Calculated properties

Crystal	Symmetry	Functional	Remark	E_f [eV per atom]
CdZn₅STe₃Se₂	Pm	DFT-r2SCAN	-	-0.7
ordered In₀.₂₅Ga₀.₇₅As₀.₂₅Sb₀.₇₅	Amm2	PET-OMat-S (machine-learned potential)	-	-0.2
MgHg2Zn2Te5	C2221	PET-OMat-S (machine-learned potential)	-	-0.4
PtAgCu₂	Pmm2	r²SCAN+rVV10	doubtful: it includes the strain energy of another functional's geometry	0.0
ordered Sc₂Zn₀.₅Cd₀.₅Ga	P4/mmm	DFT (LDA)	doubtful: it includes the strain energy of another functional's geometry	-0.5
AuSi₄Sb₂	C2/m	DFT-r2SCAN	-	0.3
CoPtNi₄	Pm	DFT-PBEsol	-	0.0
Ba₃SrFe₂O₉	P-3m1	DFT-HSE06	doubtful: it includes the strain energy of another functional's geometry	-2.0